Simulation summary

hexagonal La$_{2}$O$_{3}$(0001) with 3.3 HF nm⁻² adsorbed on the initially clean surface, reaction HF(g) → HF(surface, split or whole), in-plane supercell area: 1.20 nm2 by HSE06//r2SCAN+rVV10 (remark: not checked against measurements; a rebuilt layer, which a real surface needn't reach) → mean energy change of the reaction on going from zero to this coverage -2.42 eV, average reaction energy from 1.7 per nm² to this coverage -3.11 eV
alpha-quartz GeO$_{2}$, Pd$_\text{Ge}$ defect by hybrid DFT (HSE06) (remark: not converged with the cell's size; less sure for a partly filled d or f shell; the host's gap may be too narrow) → E(3+/0) - E$_{VBM}$ 1.51 eV, E$_{CBM}$ - E(3+/0) 4.08 eV
low-density non-crystalline InGaZnO$_{4}$ (mass density 4.75 g/cm³), O atom (neighbours Zn at 1.92 Å (which has 4 O), In at 2.04 Å (4 O), In at 2.11 Å (5 O); 3.0 Å from the defect) at an O vacancy (charge 0; the missing O was bonded to 2 In and 1 Ga; nearest metals Ga at 1.6 Å, In at 1.8 Å, In at 2.4 Å, Ga at 3.4 Å and In at 3.6 Å), broadening width 1 eV, energies corrected to reproduce the experimental peak in ZnO by LAK with a full core hole on r2SCAN geometries (remark: not checked against measurements; a learned potential made the glass) → X-ray absorption cross-section σ at O K-edge peak 1 of 3 0.94 Mb, maximum cross-section σ$_{max}$ of O K-edge absorption peak 2 of 3 0.63 Mb, absolute height of the 3rd of 3 oxygen K-edge absorption peaks 0.38 Mb
Ti$_{2}$N (#136), vanadium in an interstitial position by DFT (r2SCAN) → V magnetic moment 0 Bohr magnetons, relaxation volume 10.5 Å^3, d$_{min}$(V-Ti) 1.95 Å, d$_{min}$(V-N) 2.18 Å
nitrogen on oxygen's site in a stack of monoclinic HfO$_{2}$(010) sandwiched between Mo(110) electrodes, site in the monoclinic-phase HfO$_{2}$ film with 3 Hf bonds, 4.4 Å from the electrode's outermost plane at interface 1, 9.4×10¹³ cm⁻² by hybrid DFT (HSE06) (remark: one site in one model; not checked against measurements) → E$_{f}$ at the electrode's E$_{F}$ (N$_{2}$ and O$_{2}$ molecule references) 3.40 eV
monoclinic HfO2 (P21/c), Y on Hf's site next to interstitial Cu, charge +1, spin 1/2, about C1 symmetry, nucleus: Hf with 7 O at 2.05 to 2.23 Å and 1 Cu at 2.55 Å, 2.55 Å from the atom with the most spin by DD-PBE0 on HSE06 geometries → Voronoi spin population of the atom -0.006 electrons
vitreous Si$_{2}$N$_{2}$O, reaction Si-N + HCl → Si-Cl + H-N of one molecule with one Si-N bond, at one 1.87 Å Si–N bond selected for a low-energy product, attacked Si coordinated by 1 O and 3 N, leaving N by 3 Si at 89° and 153° to that bond by r2SCAN on r2SCAN+rVV10 geometries (remark: barely checked against measurements; a learned potential made the glass; probably about 0.2 eV too low, to judge by coupled cluster on molecules) → transition-state energy relative to the gas-phase molecule and pristine glass 1.91 eV, reaction barrier measured from the molecule's most stable state beside the bond 1.41 eV
ferroelectric LiTaO3 (R3c), interstitial C by r2SCAN with HSE06 band edges (remark: a lower state may be missing; the host's gap is unsure) → E(4+/0) - E$_{VBM}$ 3.85 eV, E$_{CBM}$ - E(4+/0) 1.58 eV
Si_Al near the a-Al$_{2}$O$_{3}$/a-SiO$_{2}$ interface, site in the amorphous Al$_{2}$O$_{3}$ film, 4.9 Å off interface 2, CN = 5 (O) by hybrid DFT (HSE06) (remark: one site in one model; the glass itself may hold the carrier; includes a wider rearrangement of the stack; involves a charge at which the stack's own anions bond to each other; this method missed its lab check; includes rebonding) → ΔQ between the relaxed geometries of charge states +3 and +1 20.2 amu^½ Å
alpha-TeO$_{2}$, Ir$_\text{Te}$ defect by hybrid DFT (HSE06) → no-phonon line energy for electron trapping by the defect in charge state 0 2.52 eV, structural relaxation energy after a defect of charge 0 captures an electron 1.01 eV, mean phonon energy E$_{ph}$ for capture of an electron by the 0 charge state 68 meV, lower limit on the Huang–Rhys factor for electron capture by a center of charge 0 14.8, classical NMP barrier (e⁻ capture, initial charge state 0) 0.56 eV, emission peak energy for radiative electron capture in charge state 0 1.50 eV
pristine Pd(111), N atom (bonded to 2 C and Hf, and to Pd of the surface; one of 3 alike) of intact adsorbed HfCp(NMe2)3, adsorbed at an areal density of 0.95/nm² by PBEsol ΔSCF on r2SCAN+rVV10 geometries (remark: not checked against measurements) → core-level N 1s binding-energy shift (relative to N bonded to 2 C and Hf in gaseous HfCp(NMe2)3, a mean over 3 such atoms, after adding the adsorbate-free surface's work function) 0.96 eV
Hf(NMe2)4 adsorbed on hydroxylated monoclinic ZrO2(-111), with 2.3 terminal OH, 2.3 bridging OH and 2.3 H2O per nm², associative (non-dissociative) adsorption at 0.75 nm⁻² by ωB97M-V//r2SCAN+rVV10 (remark: not checked against measurements; partly dissociated, with a bond stretched by over 18%; at best metastable, as a reacted form is lower in r2SCAN+rVV10; a bond of the surface opens) → adsorption energy (negative if bound) -2.06 eV
a-Ga-Zn-O (cation ratio Ga:Zn = 5:1), O atom (bonded to 2 Ga and 1 Zn; 2.89 Å from the defect) at an O vacancy holding two H (charge +2; as one H on metal and a hydroxyl; the missing O was bonded to 3 Ga; nearest metals Ga at 1.9 Å, Ga at 2.0 Å, Ga at 2.1 Å, Zn at 3.0 Å and Ga at 3.1 Å) by DFT (r2SCAN) (remark: such values missed their lab check; a learned potential made the glass) → C_Q (e²qQ/h) of ¹⁷O 6.33 MHz, EFG asymmetry parameter η 0.54
amorphous In-Ga-Zn oxide (In:Ga:Zn = 1:3:6), O atom (bonded to 4 Zn at 1.94 to 2.03 Å), defect-free, quenched sample 6 by DFT (r2SCAN) (remark: such values missed their lab check; a learned potential made the glass) → C_Q (e²qQ/h) of ¹⁷O -3.07 MHz, EFG asymmetry parameter η 0.52
pristine TiN (100) facet, surface Ti atom (bonded to 5 N, and to N of the adsorbate; 0.4 Å above the adsorbate-free surface's top heavy atom) beside intact adsorbed NH, adsorbed at an areal density of 0.86/nm² by r2SCAN ΔSCF on r2SCAN+rVV10 geometries (remark: its lab check passed, but had no case like this; its calibration, in a metal, may not carry over; a bond of the surface opens) → Ti 2p3/2 binding energy (referenced to the Fermi level, calibrated to one measured line) 455.10 eV
AlN, B$_\text{Al}$–Zr$_\text{Al}$ pair, charge -1, spin 1, about Cs symmetry, nucleus: N with 1 B at 1.45 Å, 2 Al at 1.91 Å and 1 Zr at 2.13 Å, 2.13 Å from the atom with the most spin by PBEsol on HSE06 geometries (remark: sensitive to the k-mesh) → a$_{iso}$(¹⁴N) 9.53 MHz, ¹⁴N dipolar HFCC A$_{dip}$ (A∥ = A$_{iso}$ + 2A_dip) 1.17 MHz, Voronoi spin population of the atom 0.077 electrons